Calculated properties

bare amorphous Al2O3, surface Al atom (bonded to 4 O; 2.4 Å below the adsorbate-free surface's top heavy atom) beside reacted HfCl4 (split into Cl3Hf (on Al and O) and Cl (on Al)), coverage 0.90 per nm² by r2SCAN on r2SCAN+rVV10 geometries (remark: one small patch, and a learned potential made the glass; other products may be lower) => Bader charge of Al (ground state) 2.48 e, Bader charge of Al (with the core hole, counting its charge) 2.94 e
a-Al₂O₃ between two TaN(001) contacts (4.8 extra O/nm²), Al atom (bonded to 4 O at 1.75 to 1.79 Å; 5.0 Å into the amorphous Al2O3 from the electrode's outer plane) in a stack by r2SCAN (remark: one small model of the interface; the stack has a lower, rebuilt form) => Bader charge of Al (ground state) 2.58 e, gain of electrons on the atom with a core hole (in the bands within about 1 eV of the Fermi level) 0.00